{"compound": "NbV2As", "space_group": "Cmcm", "method": "DFT-PBEsol", "E_f [eV atom⁻¹]": -0.43}
{"compound": "rhombohedral Au₂Ga₂C₃", "space_group": "No. 160", "method": "PET-MAD-S 1.6 (machine-learned potential)", "E_f [eV atom⁻¹]": 1.07}